At the r²SCAN level, monoclinic Ge8 Si1 Sn1 in Cm, monoclinic shows a volume of 24 Å³/atom.
According to r²SCAN, cubic Fe3 Mn1 Te4 in P-43m, cubic (remark: not the ground state; doubtful) has a formation energy of 0.0 eV/atom.
According to r²SCAN, a thin film exposing the (10-10) face of Pt (approximately 10 Å thick, with Ag on the outermost Pt sites) has a density of states within about 0.2 eV of the Fermi level of 0.649 states/eV per atom.
According to HSE03, the (001) surface of V2NiSi2 in C2/m (22.8 Å film) has a work function of 4.2 eV.
At the PBEsol level, a neutral As-on-Li antisite in LiCaAs in P4/nmm (24-atom cell) shows a mean outward shift of the defect site's first shell of neighbours of 0.046 Å and a largest shift of a host atom of 0.274 Å.
At the PBEsol level, the (1 1 0) cubic Bi1 Ca1 Cu1 surface in F-43m, cubic (7.0 Å thick layer) shows an electron affinity of 3.6 eV.
According to PBEsol, orthorhombic N1 O5 Y8 in C222, orthorhombic (remark: doubtful: it relaxed to a cell whose proportions differ from the given one's by over 8%) has a volume of 16 Å³/atom.
At the DD-PBE0 level, Sr3Lu4O9 in R3 shows a computed widest gap near the Fermi level of 5.919 eV and a computed gap between filled and empty levels of 5.919 eV.